formula & space group & method & shear modulus G [GPa] & Young's modulus (Y) [GPa] & transverse contraction ratio & calculated density [g cm⁻³] & bulk modulus [GPa] & A$_U$ \\
\hline
MnGeSe$_3$ & P2$_1$/m, no. 11 & r2SCAN+rVV10 & 19.8 & 50.8 & 0.28 & 5.56 & 34.3 & 3.8 \\
Y$_4$CoRh$_3$ & P4/mmm, no. 123 & r²SCAN & 42.9 & 113 & 0.32 & 7.56 & 104 & 0.05 \\
LaMnZn$_{11}$ & C2/m, no. 12 & r²SCAN & 53.4 & 133 & 0.24 & 7.34 & 85.6 & 0.29 \\
Ru$_5$Ga$_4$Ge & P4/mmm, no. 123 & r²SCAN & 91.0 & 241 & 0.32 & 10.5 & 227 & 0.03 \\